CuRhSe4(100) surface (P2/m), t_film = 14.4 Å / PET-OMat-S (machine-learned potential) / surface energy: 0.36 J/m2
S5Sc6Se(010) surface (C2/m), t_film = 5.5 Å / HSE (remark: doubtful: it includes the strain energy of another functional's geometry) / surface energy: 1.08 J/m2
CuTi4Zn(110) surface (P4/mmm), t_film = 10.3 Å / r²SCAN / surface energy: 2.12 J/m2
Mg2CuNiGe2 (Ibam), (010) surface, 18.5 Å film / r2SCAN+rVV10 / surface energy: 1.06 J/m2